## CaCuP(11-20) (P6$_{3}$/mmc, #194), 8.1 Å film
SevenNet-l3i5 (machine-learned potential) results
E$_{surf}$: 1.0 J/m²

## Mg$_{6}$As$_{2}$PBr$_{3}$ (R32, #155)
DFT-PBEsol results
enthalpy of formation: -0.8 eV atom⁻¹

## Ca$_{2}$Mn$_{3}$O$_{8}$ (C2/m, #12)
DFT-PBE results
magnetic moment per atom: 0.7 μB/atom

## HfZr$_{2}$Ni$_{3}$Al$_{3}$ (Amm2, #38)
PET-OMat-S (machine-learned potential) results
enthalpy of formation: -0.6 eV atom⁻¹

## Cs2SnI6 (Fm-3m), (111) surface, 13.3 Å film
PET-MAD-S 1.6 (machine-learned potential) results
E$_{surf}$: 0.1 J/m²

## NaAsF6, (001) film, about 8 Å thick (on the ordered crystal's own axes)
LAK results
E$_{vac}$ − E$_{CBM}$: 4.2 eV

## CdTe(110), 13.9 Å film
DFT-PBE results
remark: doubtful: it includes the strain energy of another functional's geometry
E$_{surf}$: 0.2 J/m²

## GaS, Sb incorporated on the S sublattice (Sb$_{\mathrm{S}}$) in a sheet, 1 in 18
DFT-PBE results
remark: doubtful
VBM depth below vacuum: 5.9 eV

## HfO$_{2}$ (Pbca, #61), Zr incorporated on the Hf sublattice (Zr$_{\mathrm{Hf}}$), 12.5% Zr
DFT-HSE06 results
calculated max. energy gap near E$_{F}$: 5.501 eV
calculated E$_{LUMO}$ − E$_{HOMO}$: 5.501 eV
lab value: undoped HfO2 (amorphous): band gap 5.7 eV (electron energy loss spectroscopy)

## rock-salt HfC (Fm-3m, #225), Ti incorporated on the Hf sublattice (Ti$_{\mathrm{Hf}}$), 1 in 16
optB88-vdW results
remark: doubtful: it includes the strain energy of another functional's geometry
energy of substitution: 0.5 eV

## WMoGe$_{2}$Si$_{2}$ (Cm, #8)
DFT-r2SCAN results
electronic density of states near the Fermi level (within about 0.2 eV): 0.107 states/eV per atom

## IrCoGeSi (P21), (100) surface, 4.6 Å film
DFT-r2SCAN results
electronic density of states near the Fermi level (within about 0.2 eV): 0.490 states/eV per atom

## Cu$_{2}$In$_{2}$S$_{3}$Se (C2, #5), neutral Se on the S site (Se$_{\mathrm{S}}$) (site 2 of 2), 32-atom cell
DFT-PBEsol results
average outward displacement of the defect's nearest neighbors: 0.105 Å
maximum host-atom displacement Δr$_{max}$: 0.167 Å

## hcp Zn(0001) (P6$_{3}$/mmc, #194), 4.9 Å film
DFT-PBE results
E$_{surf}$: 0.4 J/m²
lab value: surface energy 0.575 J/m² (hcp, single crystal, (0001) face, cleavage)

## WSSe (Cm, #8), 2D sheet, 1 layer
PBE+D3(BJ) results
remark: doubtful
E$_{vac}$ − E$_{CBM}$: 3.7 eV

## BiSb3Se3Te3 (P1)
r2SCAN+D3(BJ) results
lattice parameter a: 4.176 Å
b lattice parameter: 7.222 Å
c: 10.38 Å

## orthorhombic WTe$_{2}$, 2D sheet, 2 layers
r2SCAN+D3(BJ) results
cleavage energy E$_{cl}$: 0.4 J/m²

## RuNiAl$_{6}$ (P-6m2, #187), Mn incorporated on the Ru sublattice (Mn$_{\mathrm{Ru}}$), 1 in 4
LAK results
electronic density of states near the Fermi level (within about 0.4 eV): 0.283 states/eV per atom

## YScN$_{2}$ (P4/mmm, #123)
r2SCAN+rVV10 results
Debye temperature from elastic wave velocities: 739.4 K

## CoNi$_{4}$(001) (C2/m, #12), 5.2 Å film
WC results
electronic density of states near the Fermi level (within about 0.2 eV): 1.527 states/eV per atom
spin polarisation near the Fermi level: -77.22 %
maximum site-projected spin moment: 1.686 Bohr magnetons

## TaW3 (Fm-3m), (110) surface, 9.0 Å film
DFT-PBEsol results
mean distance to the closest neighbouring atom: 2.684 Å
vertical distance between the film's topmost and bottommost nuclei: 6.762 Å
shortest nearest-neighbor distance: 2.655 Å

## C40 MoSi$_{2}$, neutral vacant Mo site (Va$_{\mathrm{Mo}}$), 27-atom cell, Si-rich
MACE-MPA-0 (machine-learned potential) results
energy of formation: 1.4 eV

## CdZnO2 (P3m1), (11-20) surface, 10.1 Å film
DFT-PBEsol results
calculated band-gap energy: 0.7 eV

## Ti$_{2}$Cl$_{3}$Br$_{3}$ (R3, #146), 2D sheet, 2 layers
r2SCAN+D3(BJ)-ATM results
maximum site-projected spin moment: 0.816 Bohr magnetons